Within PBE+D3(BJ), Sn3PtTe8 in C2/m, #12 is found to have an average distance from the Te site to its 3 nearest neighbors of 2.948 Å. InGa5Te6 in Cm, #8 was studied in r²SCAN+D3(BJ), where its average distance from the Te site to its 3 nearest neighbors equals 2.696 Å.